Calculated properties

We ran HSE06 ΔSCF on r2SCAN geometries on a Ga atom (neighbours O at 1.86, 1.88, 1.91, 1.94 and 2.07 Å; nearest metal Ga at 2.80 Å; 2.57 Å from the defect) at interstitial H (charge +1; as a hydroxyl; nearest metals Ga at 2.5 Å, Ga at 2.6 Å, Ga at 2.6 Å, Ga at 3.2 Å and Ga at 3.3 Å) in am-Ga2O3 (remark: not checked against measurements; a learned potential made the glass; without the cell's charged background, about 0.2 eV higher per unit of positive charge) and found that its core-level Ga 2p binding-energy shift (relative to its element's mean in the defect-free film) is 0.13 eV.
When the reaction TiBr2* + H* → TiBr* + HBr* on Al-terminated Al3Ti(110) is calculated with rev-vdW-DF2, the Ti-Br distance in the transition state (breaking bond) is 3.39 Å, the Br-H distance in the transition state (forming bond) is 1.45 Å, the magnitude of the transition state's imaginary frequency (rigid slab) is 25 cm-1, the net Bader charge on the adsorbate in the transition state is 0.38 e and the zero-point correction to the forward barrier is -0.01 eV.
When the gas-phase ion-pair formation e⁻ + ZnMe(NiPr2) → ZnMe⁻ + NiPr2⁺ (rearranged) + e⁻ is calculated with r2SCAN-D4//ωB97X-D3(BJ) (remark: not checked against measurements), the thermochemical threshold energy at 0 K is 7.45 eV.
When a threefold-coordinated Si atom (O_3≡Si•) near the interface of SiO2 on polar 4H-SiC faces (4.6 Å into the amorphous SiO2 from interface 1, the Si face, (0001), of 4H-SiC against SiO2, total charge 0, reaction: Si-H + HF → Si-F + H2) is calculated with HSE06 (remark: one path at one site in one model; not checked against measurements), the forward barrier is 1.69 eV, the reverse barrier is 2.67 eV and the reaction energy (final less initial state) is -0.98 eV.
When the nitrogen–carbon complex (N_O–C_O) in sapphire (aluminium oxide) (charge 0, spin 1/2, about C1 symmetry, nucleus: O with 4 Al at 1.83 to 1.97 Å, 2.55 Å from the atom with the most spin) is calculated with DD-PBE0 on HSE06 geometries, the isotropic ¹⁷O hyperfine coupling a is -12.5 MHz, the axial ¹⁷O hyperfine coupling b (A∥ = a + 2b) is -6.38 MHz, the quadrupole coupling eQVzz/h of ¹⁷O is 2.95 MHz and the net spin on the atom (in its Voronoi cell) is 0.036 electrons.
When N at the coincidence interface of Ir(111) with N-terminated WC-type TaN(0001) (area per solute 1.02 nm², supercell with 16:13 surface cells, rotation angle 13.9°, in-plane strains in TaN of 2.7% and 2.7%) is calculated with r2SCAN (remark: not checked against measurements; an idealized interface, with no sites tried inside the TaN; the fracture surfaces are metastable), the free-surface segregation energy from an interstitial site in bulk Ir (negative if bound) (solute on the Ir fracture surface) is -3.83 eV.
When Ga-site Tc in CuAu-I ordered InGaAs2 (space group No. 115) (spin state with total moment 1 μB for defect charge +1 and 0 μB for defect charge 0) is calculated with HSE06 (remark: such values missed their lab check), the relaxation energy (charge +1, from the geometry of charge 0) is 0.07 eV, the Huang Rhys factor (charge +1, from the geometry of charge 0) is 3.6, the effective phonon energy (charge +1, along the +1/0 configuration coordinate) is 18 meV, the relaxation energy (charge 0, from the geometry of charge +1) is 0.08 eV, the Huang Rhys factor (charge 0, from the geometry of charge +1) is 3.6 and the effective phonon energy (charge 0, along the +1/0 configuration coordinate) is 19 meV.
We ran r2SCAN+rVV10 on the reaction Hf(NMe2)4 → Hf(NMe2)3* + NMe2* (Hf(NMe2)4 = tetrakis(dimethylamido)hafnium) at a full inhibitor layer of butanal (bound by butanal → C4H7O* + ½ H2; 4.0 per nm²), less one molecule per cell, on bare W(110) slab (surface cell area 1.48 nm²) and found that its Bader charge of the reacting W atom at the transition state is 0.39 e, its Bader charge of the reacting Hf atom at the transition state is 2.44 e and its Bader charge of the reacting N atom at the transition state is -1.17 e.